Calculated properties

| Compound | System | Theory | Remark | Log10 of the uptake rate on Si3N4 over that on SiO2 (150 °C) |
|---|---|---|---|---|
| amorphous Si3N4 with 4.3 NH2 and 4.3 NH per nm² versus amorphous SiO2 with 4.1 OH per nm² | initial uptake of HfCl4 after the inhibitor acetic acid (100 Pa; a full layer wherever it stays), precursor at 10 Pa | transition-state theory on rev-vdW-DF2//r2SCAN+rVV10 (no better than guessing on published processes) | this method missed its lab check on sticking probabilities; first steps on ideal surfaces, not a film's selectivity; one patch of a glass that a learned potential made; the slab has a lower form; this approach missed its lab check on selectivity; uptake on Si3N4 may be too high; uptake on SiO2 may be too low | 5.4 |